Crystal  System  Theory  Remark  Result
P42/mnm MnO2(100) on Fm-3m CaS(100)  -  r2SCAN+rVV10  -  work per unit area to separate the interface into two free surfaces 0.56 J m⁻²; smallest cross-interface atomic separation 2.42 Å; interface dipole Δ 2.05 eV
La2O3(0001) (P-3m1)/NiSi(001) (Pnma) junction  -  r2SCAN+rVV10  this method missed its lab check  out-of-plane static permittivity of the film's bulk crystal 24.9; bulk-crystal electronic permittivity of the film material in the film's out-of-plane direction 4.42
Pd3S(001) (Cmcm)/Bi2GeTe4(0001) (R-3m) junction  -  r2SCAN+rVV10  this method failed a lab check: work of separation  work per unit area to separate the interface into two free surfaces 1.17 J m⁻²
F as an interstitial at the interface of Ti3SiC2(0001) on 4H-SiC(0001)  0.76×10¹⁴ per cm²  r2SCAN  the reference site may not be converged; an idealized interface; this method failed its lab check on Si and Ge  dopant segregation energy, 4H-SiC bulk to interface -3.01 eV; E(solute at interface) − E(solute in bulk Ti3SiC2) -0.35 eV